InGaZnO4 (P2/m), Si on Ga's site next to Zn on Ga's site, Ga and Zn ordered in rows, charge +1, spin 1/2, about C1 symmetry, nucleus: Zn with 4 O at 1.94 to 1.99 Å, 2.5 Å from the atom with the most spin by DD-PBE0 on HSE06 geometries => quadrupole coupling eQVzz/h of ⁶⁷Zn -7.07 MHz, net spin on the atom (in its Voronoi cell) 0.011 electrons
wurtzite ZnO (P63mc), As on Zn's site, charge +2, spin 1/2, about C3v symmetry, nucleus: Zn with 4 O at 1.93 to 2.09 Å, 3.33 Å from the atom with the most spin, mean of 6 alike by r2SCAN on HSE06 geometries (remark: this charge is never the stable one) => quadrupole coupling eQVzz/h of ⁶⁷Zn 23.5 MHz, net spin on the atom (in its Voronoi cell) 0.008 electrons
Si, substitutional nitrogen atom adjacent to a substitutional zinc atom, charge 0, spin 1/2, about Cs symmetry, nucleus: Zn with 3 Si at 2.39 to 2.48 Å and 1 N at 2.40 Å, part of the defect, 2.48 Å from the atom with the most spin by r2SCAN on HSE06 geometries => quadrupole coupling eQVzz/h of ⁶⁷Zn -30.5 MHz, net spin on the atom (in its Voronoi cell) 0.101 electrons